First-principles data

1. clean monoclinic HfO2(-111) slab, F atom (bonded to Hf of the surface) of reacted TaF5 (split into F4Ta (on Hf and O) and F (on Hf)), at a coverage of 0.76/nm²: r²SCAN ΔSCF on r²SCAN+rVV10 geometries (remark: its lab check passed, but had no case like this; other products may be lower) BE(F 1s) relative to E_vac of the surface prior to adsorption (single-line experimental calibration) 689.19 eV
2. AlN(0001), with three F for every four top Al atoms, surface F atom (bonded to Al; 0.1 Å below the adsorbate-free surface's top heavy atom; F-Al 1.67 Å) beside intact adsorbed HCl, coverage 1.00 per nm²: r²SCAN ΔSCF on r²SCAN+rVV10 geometries (remark: its lab check passed, but had no case like this; the slab has an unscreened polarization field; the slab's own field lowers the top's lines by roughly 0.55 eV against the substrate's; at best metastable, as a reacted form is lower; a bond of the surface opens) BE(F 1s) relative to E_vac of the surface prior to adsorption (single-line experimental calibration) 690.40 eV
3. surface-hydroxylated m-ZrO2(-111) (4.5 OH_br/nm²), F atom (bonded to Xe) of intact adsorbed XeF2, at a coverage of 0.75/nm²: r²SCAN ΔSCF on r²SCAN+rVV10 geometries (remark: its lab check passed, but had no case like this; at best metastable, as a reacted form is lower; less sure, as electrons probably drifted into a level that the hole pulls down) BE(F 1s) relative to E_vac of the surface prior to adsorption (single-line experimental calibration) 689.89 eV
4. bare (0001)-oriented β-Si3N4 surface, F atom (bonded to C; F-C 1.30 Å; one of 2 alike) of intact adsorbed hexafluorobutadiene, at a coverage of 0.67/nm²: r²SCAN ΔSCF on r²SCAN+rVV10 geometries (remark: its lab check passed, but had no case like this; the surface is metastable, as it has a lower form; at best metastable, as a reacted form is lower; less sure, as electrons probably drifted into a level that the hole pulls down) BE(F 1s) relative to E_vac of the surface prior to adsorption (single-line experimental calibration) 694.99 eV
5. amorphous Al2O3 surface at a coverage of 7.2 F atoms per nm², F atom (bonded to Al of the surface) of reacted CF2 (split into CF (on Al and O) and F (on Al)), at a coverage of 0.90/nm²: HSE06 ΔSCF on r²SCAN+rVV10 geometries (remark: its lab check passed, but had no case like this; one small patch, and a learned potential made the glass; the surface is metastable, as it has a lower form; other products may be lower) BE(F 1s) relative to E_vac of the surface prior to adsorption (single-line experimental calibration) 691.51 eV
6. (2×1)-reconstructed Si(100) surface with one Si–NH2 and one Si–H per dimer, all Si–NH2 on the same side of the row, F atom (bonded to Cl; accepting an H bond from N; one of 3 alike) of intact adsorbed ClF3, at a coverage of 0.85/nm²: r²SCAN ΔSCF on r²SCAN+rVV10 geometries (remark: at best metastable, as a reacted form is lower; less sure, as electrons probably drifted into a level that the hole pulls down) BE(F 1s) relative to E_vac of the surface prior to adsorption (single-line experimental calibration) 688.22 eV
7. (0001)-oriented wurtzite-phase ZnO, surface-hydroxylated to 5.6 bridging OH groups/nm², F atom (bonded to Cl) of intact adsorbed ClF3, at a coverage of 0.92/nm²: r²SCAN ΔSCF on r²SCAN+rVV10 geometries (remark: its lab check passed, but had no case like this; the slab has an unscreened polarization field; partly dissociated, with a bond stretched by over 18%; the slab's own field lowers the top's lines by roughly 0.2 eV against the substrate's; at best metastable, as a reacted form is lower; a bond of the surface opens; less sure, as electrons probably drifted into a level that the hole pulls down) BE(F 1s) relative to E_vac of the surface prior to adsorption (single-line experimental calibration) 688.23 eV